Crystal	Symmetry	Case	Functional	Surface energy σ [J m⁻²]
ordered W0.5Mo0.5GeSi(010)	Cmmm	film 12.1 angstroms in thickness	GGA-PBE	1.7